Calculated properties

| Compound | Space group | Case | Functional | Remark | Result |
|---|---|---|---|---|---|
| amorphous TiO2 with 4.1 OH per nm² | - | reaction [C6H6N]* + MoCl5 → Cl* + [C6H6N]MoCl4 at a full inhibitor layer of aniline (bound by aniline + OH* → C6H6N* + H2O; 2.7 per nm²), less one molecule per cell,, 1.46 nm² cell, gas at 10 Pa | transition-state theory on r2SCAN+rVV10 | not checked against measurements; from a constrained structure, not a true saddle; in the adsorbed product the ligand only bridges to the surface; one patch of a glass that a learned potential made; the products lie above the transition state; with estimated vibrations | log10 of the reverse rate constant in s⁻¹ (400 °C) 12.1 |
| rutile GeO2 | P42/mnm | F on O's site next to a vacancy of Ge, charge -2, spin 1/2, about Cs symmetry, nucleus: Ge with 6 O at 1.74 to 1.97 Å, 1.91 Å from the atom with the most spin | r2SCAN on HSE06 geometries | - | quadrupole coupling eQVzz/h of ⁷³Ge 32.1 MHz; net spin on the atom (in its Voronoi cell) -0.009 electrons |
| gaseous CF2ClBr⁻ | - | doublet, anion of: bromochlorodifluoromethane | ωB97X-D3(BJ) | - | Hirshfeld spin population on the Cl atom 0.11; Hirshfeld spin population on the Br atom 0.31 |
| (101) surface of α-cristobalite SiO₂ with a single-silanol density of 4.9 nm⁻² | - | C atom (in C8H23HfN4; bonded to 3 H and C; one of 2 alike) of the adsorbed product of the step O-Hf(NEtMe)3* + Me2NNH2 → O-Hf(NEtMe)2(NHNMe2)* + HNEtMe (earlier: Hf(NEtMe)4 binds at O-H and loses NEtMe as HNEtMe), coverage 0.61 × 10¹⁴ cm⁻² | r2SCAN+rVV10 | the product may have lower forms | bond length C-H 1.09 Å; bond length C-C 1.53 Å; height above the adsorbate-free surface's top heavy atom 1.7 Å |
| clean molybdenum (110) surface | - | MoO2Cl2 adsorbed on a full inhibitor layer of hexafluoroacetylacetone (enol) (bound by Hhfac → C5HO2F6* + ½ H2; 2.6 per nm²), less one molecule per cell,, surface cell area 1.54 nm² | rev-vdW-DF2//r2SCAN+rVV10 | not checked against measurements | molecular adsorption energy (negative if bound) -3.32 eV |
| a free-standing (001) film of 6 cation layers cut from polar orthorhombic (Pca21) Hf0.5Zr0.5O2 | - | polar axis c, Hf and Zr in alternate planes, 1×2 cell, with 2 × (OH⁻ added on the positive face and H⁺ added on the negative face) per 53 Å² cell | r2SCAN+rVV10 | not checked against measurements | mean cation Bader charge in cation layer 1 (counted from the polarization's positive face) 2.62 e; mean cation Bader charge in cation layer 2 (counted from the polarization's positive face) 2.66 e; mean cation Bader charge in cation layer 3 (counted from the polarization's positive face) 2.67 e; mean cation Bader charge in cation layer 4 (counted from the polarization's positive face) 2.67 e; mean cation Bader charge in cation layer 5 (counted from the polarization's positive face) 2.67 e; mean cation Bader charge in cation layer 6 (counted from the polarization's positive face) 2.62 e |
| prereaction complex for the addition MoO₂Cl₂(g) + NH₃(g) → Mo(NH₂O)(OH)Cl₂(g) | - | singlet state | PBE0-D3(BJ)//ωB97X-D3(BJ) | not checked against measurements | enthalpy at 298 K relative to the separated reactants -68.1 kJ/mol |
| tetragonal (P42/nmc) ZrO2 with Sb on 18.8% of the cation sites and compensating vacancies on 4.69% of the O sites | - | stress-free, one quasi-random Zr26Sb6O61 cell | r2SCAN | not checked against measurements; the tetragonal cell is distorted, and is tetragonal only on average | shortest edge of the pseudocubic cell 5.153 Å; middle edge of the pseudocubic cell 5.160 Å; longest edge of the pseudocubic cell 5.265 Å |
| Langmuir–Hinshelwood reaction between Mo(NH₂)Cl* and H* giving Mo(NH₂)* and HCl* on Mo/N-terminated beta-Mo₂N(001) | - | - | rev-vdW-DF2 | the saddle is only one stage's, and another may be higher; DFT didn't follow the whole path | Mo-Cl distance in the transition state (breaking bond) 2.37 Å; Cl-H distance in the transition state (forming bond) 1.49 Å; magnitude of the transition state's imaginary frequency (rigid slab) 624 cm-1; net Bader charge on the adsorbate in the transition state -0.30 e; zero-point correction to the forward barrier -0.05 eV |
| melt-quenched amorphous InGaZnO₄ (quench rate 270 K/ps) | - | O atom (bonded to 3 In and 1 Zn; 3.03 Å from the defect) at interstitial H (charge -1; as H on metal; nearest metals In at 1.8 Å, Zn at 2.0 Å, Zn at 2.5 Å, Ga at 3.2 Å and Zn at 3.2 Å) | r2SCAN | such values missed their lab check; a learned potential made the glass; usually not the lowest form at this charge; includes a lasting rearrangement of the glass | quadrupole coupling C_Q of ¹⁷O 2.77 MHz; field-gradient asymmetry η 0.10 |
| gas-phase dissociative ionization e⁻ + InMe2(NCO) → InMe2⁺ + NCO + 2 e⁻ | - | - | PBE0-D3(BJ)//ωB97X-D3(BJ) | not checked against measurements | thermochemical threshold energy at 0 K 9.92 eV |
| gas-phase adduct of RhCl₃ with HCOOH preceding protonolysis to Rh(HCOO)Cl₂ and HCl | - | singlet state | ωB97X-D3(BJ) | a ground state's spin is unsure | entropy at 298 K and 1 bar relative to the separated reactants -166.3 J/(mol K) |